DFT (r2SCAN) gives La4Ga3Al in Pmm2 a lattice constant a of 4.265 Å, a lattice constant b of 4.630 Å, a lattice constant c of 11.51 Å, a density of 5.786 g/cm³, a mean distance to the nearest neighbour of 2.940 Å and a mean distance from Al to its 2 nearest neighbours of 2.620 Å. DFT (r2SCAN) gives Si substituting for Ga (next to 4 N) in Ga3AlN3As in Cm (5.56% Si) a lattice constant a of 12.45 Å, a lattice constant b of 3.366 Å, a lattice constant c of 5.862 Å, a mean distance from the doped site to its 4 nearest neighbours of 1.856 Å and a change in volume per atom of -0.277 %. DFT (r2SCAN) gives a C substitutional on P in monoclinic Sr$_4$PSe$_2$ in #11 (substitution level 1/4) a lattice constant a of 4.295 Å, a lattice constant b of 14.60 Å, a lattice constant c of 7.493 Å, a mean distance from the doped site to its 6 nearest neighbours of 2.837 Å and a change in volume per atom of -1.740 %. DFT (r2SCAN) gives CoPt5 in Cmmm a lattice constant a of 3.877 Å, a lattice constant b of 11.71 Å, a lattice constant c of 3.905 Å, a density of 19.38 g/cm³, a mean distance to the nearest neighbour of 2.712 Å and a shortest distance between two atoms of 2.696 Å. r²SCAN+D3(BJ) gives beta-gallium selenide a lattice constant a of 3.755 Å and a lattice constant c of 16.04 Å. When it is measured, a = 3.755 Å (β (GaS type), β assignment uncertain). DFT (r2SCAN) predicts that Hg substituting for Al in LaZn2Al2 in I4/mmm (1 in 10) has a lattice constant a of 4.271 Å, a lattice constant c of 10.96 Å, a mean distance from the doped site to its 4 nearest neighbours of 2.671 Å and a change in volume per atom of 1.228 %. DFT (r2SCAN) predicts that Ag substituting for In in LaNi2In in Pmma (1 in 8) has a lattice constant a of 5.234 Å, a lattice constant b of 4.108 Å, a lattice constant c of 7.141 Å, a mean distance from the doped site to its 4 nearest neighbours of 2.742 Å and a change in volume per atom of -0.866 %. DFT (r2SCAN) gives rhombohedral CaCu$_2$Al in #166 a lattice constant a of 4.223 Å and a lattice constant c of 14.96 Å. DFT (r2SCAN) predicts that a Zn substitutional on Mg (site 5 of 5) in hexagonal Mg$_{15}$Y in #187 (substitution level 1/30) has a lattice constant a of 6.469 Å, a lattice constant c of 10.21 Å, a mean distance from the doped site to its 12 nearest neighbours of 3.156 Å and a change in volume per atom of -1.444 %. DFT (r2SCAN) predicts that orthorhombic HfNbTi$_2$O$_8$ in #21 has a lattice constant a of 5.512 Å, a lattice constant b of 9.924 Å and a lattice constant c of 5.509 Å. DFT (r2SCAN) predicts that triclinic Zn$_2$Sn$_2$AsP$_2$Sb in #1 has a lattice constant a of 5.875 Å, a lattice constant b of 5.877 Å, a lattice constant c of 7.180 Å, a density of 5.147 g/cm³, a mean distance to the nearest neighbour of 2.460 Å and a mean distance from As to its 4 nearest neighbours of 2.567 Å. DFT (r2SCAN) gives Mo substituting for Ta in MgTiTa in P4/nmm (1 in 8) a lattice constant a of 3.274 Å, a lattice constant c of 10.69 Å, a mean distance from the doped site to its 14 nearest neighbours of 2.982 Å and a change in volume per atom of -0.632 %. DFT (r2SCAN) gives a Pt substitutional on Au in orthorhombic Li$_2$AuSn$_2$ in #70 (substitution level 1/6) a lattice constant a of 6.453 Å, a lattice constant b of 6.470 Å, a lattice constant c of 19.68 Å, a mean distance from the doped site to its 8 nearest neighbours of 2.680 Å and a change in volume per atom of -1.003 %. DFT (r2SCAN) gives tetragonal In$_2$SbBi in #122 a lattice constant a of 6.660 Å and a lattice constant c of 13.30 Å. DFT (r2SCAN) gives a Co substitutional on Li in ilmenite lithium niobate (doped with 12.5% cobalt) a lattice constant a of 5.212 Å, a lattice constant c of 14.14 Å, a mean distance from the doped site to its 6 nearest neighbours of 2.150 Å and a change in volume per atom of -0.472 %. DFT (r2SCAN) gives an In substitutional on Mg in orthorhombic MgZn$_3$Ga$_2$ in #71 (substitution level 1/6) a lattice constant a of 4.098 Å, a lattice constant b of 7.966 Å, a lattice constant c of 12.56 Å, a mean distance from the doped site to its 15 nearest neighbours of 3.096 Å and a change in volume per atom of 1.519 %. DFT (r2SCAN) predicts that W2MoCrN4 in P-6m2 has a lattice constant a of 2.802 Å, a lattice constant c of 11.25 Å, a density of 12.41 g/cm³, a mean distance to the nearest neighbour of 2.116 Å and a shortest distance between two atoms of 2.054 Å. DFT (r2SCAN) predicts that La2Au4Ga3Sb in P-4m2 has a lattice constant a of 4.457 Å and a lattice constant c of 11.03 Å. DFT (r2SCAN) gives monoclinic Y$_2$Sc$_3$AlN$_6$ in #6 a lattice constant a of 5.617 Å, a lattice constant b of 3.230 Å and a lattice constant c of 7.908 Å. DFT (r2SCAN) predicts that monoclinic Sn$_3$Ge$_4$Si$_5$ in #6 has a lattice constant a of 7.108 Å, a lattice constant b of 4.102 Å and a lattice constant c of 10.05 Å. r²SCAN+D3(BJ) gives monoclinic silicon ditelluride (SiTe$_2$) in #15 a lattice constant a of 9.338 Å, a lattice constant b of 9.547 Å, a lattice constant c of 6.775 Å, a density of 4.520 g/cm³, a mean distance to the nearest neighbour of 2.523 Å and a mean distance from Te to its 2 nearest neighbours of 2.523 Å. In experiments on SiTe2 (CdI2 type, P-3m1), the density is 4.39 g/cm³ (pycnometry). DFT (PBEsol) gives a thin film exposing the (110) face of W$_6$Ag (t$_{film}$ ≈ 8 Å, surface ∥ parent {521}_cubic) a lattice constant a of 5.223 Å, a lattice constant b of 5.270 Å, a mean distance to the nearest neighbour of 2.548 Å and a height between the outermost atoms of 7.053 Å. r²SCAN+D3(BJ) predicts that As substituting for Te (site 2 of 4) in Hf4ZrSe6Te4 in P3m1 (1 in 12) has a lattice constant a of 3.825 Å, a lattice constant c of 32.26 Å, a mean distance from the doped site to its 3 nearest neighbours of 2.653 Å and a change in volume per atom of -0.920 %. DFT (r2SCAN) predicts that a Cu substitutional on Ag (next to 12 Ag) in monoclinic ZrAg$_5$ in #12 (substitution level 1/30) has a lattice constant a of 9.753 Å, a lattice constant b of 2.925 Å, a lattice constant c of 8.320 Å, a mean distance from the doped site to its 12 nearest neighbours of 2.869 Å and a change in volume per atom of -0.825 %.